Simulation summary

Tl2UTe3O12 [R-3m]; r²SCAN; total magnetic moment per atom 0.00 Bohr magnetons per atom
Cs2CaYbSb2 [P-4m2]; r2SCAN+rVV10; first-neighbor distance r(Ca–Sb) 3.15 Å; first-neighbor distance r(Yb–Sb) 3.15 Å; first-neighbor distance r(Cs–Sb) 3.91 Å
NaBa2AgO4 [P4/mmm]; r²SCAN; electron effective mass m* 0.81 m_e
Y2Mn4Ga3C3 [C2]; r²SCAN; μ_0M_s 0.14 T; P(EF) 8 %